Calculated properties

quartz (silica) (space group P3₂21, #154), substitutional iridium on the silicon site, charge -3, spin 1, about C1 symmetry, nucleus: O with 1 Si at 1.69 Å and 1 Ir at 1.91 Å, part of the defect, 1.91 Å from the atom with the most spin by DD-PBE0 on HSE06 geometries (remark: the ground state is unsure) => isotropic ¹⁷O hyperfine coupling a -9.83 MHz, axial ¹⁷O hyperfine coupling b (A∥ = a + 2b) -13.1 MHz, net spin on the atom (in its Voronoi cell) 0.164 electrons